Compound, Space group, Case, Functional, Remark, Result
bixbyite In2O3, -, "Bi substitutional on In, on the In site with 6 O neighbours at a mean 2.19 Å, net spin 0 μB at charge +2 and 1 μB at charge +1, in a metastable form at charge +2", DD-r²SCAN, "the host also self-traps holes; from an extrapolated curve; such barriers missed their lab check, and real ones can be far lower", Marcus capture barrier (hole capture at charge +1) 0.32 eV
diamond cubic Si, Fd-3m, "Cl on Si's site, net spin 0 μB at charge +1 and 1 μB at charge 0", HSE06, "the spin is unsure; may be a broken-symmetry spin state; other motions may carry the capture; such barriers missed their lab check, and real ones can be far lower", Marcus capture barrier (electron capture at charge +1) 0.12 eV
zinc-blende InP, "F-43m, #216", "Au substitutional on In, net spin 2 μB at charge 0 and 1 μB at charge -1", HISS, "the spin is unsure; such barriers missed their lab check, and real ones can be far lower", Marcus capture barrier (electron capture at charge 0) 1.46 eV; Marcus capture barrier (hole capture at charge -1) 0.25 eV
β-Si3N4, -, "N self-interstitial, net spin 0 μB at charge -1 and 1 μB at charge -2, in a metastable form at charge -1", HSE06, "one charge is never the lowest (negative U); from an extrapolated curve; such barriers missed their lab check, and real ones can be far lower", Marcus capture barrier (electron capture at charge -1) 0.12 eV; Marcus capture barrier (hole capture at charge -2) 0.15 eV
diamond-cubic Ge, -, "substitutional N impurity, net spin 0 μB at charge +1 and 1 μB at charge 0", r2SCAN, "such barriers missed their lab check, and real ones can be far lower", Marcus capture barrier (electron capture at charge +1) 1.27 eV; classical capture barrier from the configuration-coordinate curves (hole capture at charge 0) 0.01 eV; Marcus capture barrier (hole capture at charge 0) 0.01 eV
wurtzite GaN, P63mc, "Ta on Ga's site, net spin 0 μB at charge +2 and 1 μB at charge +1", HSE06, "from an extrapolated curve; such barriers missed their lab check, and real ones can be far lower", Marcus capture barrier (electron capture at charge +2) 0.06 eV; Marcus capture barrier (hole capture at charge +1) 2.06 eV
InGaZnO4, "P2/m, #10", "Hf substitutional on In paired with an O-site vacancy, with its cations ordered, on the In site with 6 O neighbours at a mean 2.19 Å and the O site with 3 In + 1 Zn neighbours at a mean 2.12 Å, net spin 1 μB at charge +2 and 0 μB at charge +1, in a metastable form at charge +2", r2SCAN, "one charge is never the lowest (negative U); the pair isn't bound at some charges; one vibration describes it poorly; from an extrapolated curve; such barriers missed their lab check, and real ones can be far lower", Marcus capture barrier (electron capture at charge +2) 0.05 eV; classical capture barrier from the configuration-coordinate curves (hole capture at charge +1) 0.00 eV; Marcus capture barrier (hole capture at charge +1) 0.01 eV
monoclinic HfO2, "P21/c, #14", "Co at an interstitial site, net spin 0 μB at charge -1 and 1 μB at charge -2", HSE06, "a lower electronic state was found; one charge is never the lowest (negative U); the carrier changes its orbital on the way; one vibration describes it poorly; from an extrapolated curve; such barriers missed their lab check, and real ones can be far lower", Marcus capture barrier (electron capture at charge -1) 0.66 eV